First-principles data

* W₉TeO₃₀ (P2₁, no. 4): DFT-HSE06 theoretical energy gap including spin-orbit interaction 2.69 eV, density 6.91 g/cc, decomposition energy (negative if stable) 14 meV atom⁻¹
* Bi2TiO5 (Cmc21), neutral Ti vacancy, Ti-rich: DFT-r2SCAN formation enthalpy 11.57 eV
* GePoO₄ (I4₁/amd, no. 141): DFT-r2SCAN G-modulus 61 GPa, Young's modulus of elasticity 164 GPa
* SnHf₂K₂O₇ (001) surface (Pnma, no. 62): DFT-r2SCAN surface energy γ 0.70 J m⁻²